Simulation summary

[r²SCAN on HSE06 geometries] beta-trisilicon tetranitride in No. 176, Pt interstitial, q = -1, S = 1/2, approximately C_3h symmetry (remark: this charge is never the stable one): net spin on all the N atoms = 0.52 electrons, net spin on all the Pt atoms = 0.35 electrons, net spin on all the Si atoms = 0.13 electrons